Simulation summary

formula	case	method	remark	vertical level above valence band of amorphous Si3N4 (charge +1 to 0) [eV]	relaxation energy after the vertical transition (charge +1 to 0) [eV]	vertical level above valence band of amorphous Si3N4 (charge 0 to +1) [eV]	relaxation energy after the vertical transition (charge 0 to +1) [eV]	mass-weighted displacement ΔQ between the charge states (+1/0) [amu^½ Å]
N vacancy near the interface of SiO2 on Si3N4 (model 2)	distance to interface 2 = 6.3 Å, in a-Si₃N₄, Si coordination number 3	HSE06	one site in one model; this method missed its lab check; includes rebonding	4.17	2.66	-0.02	1.54	6.7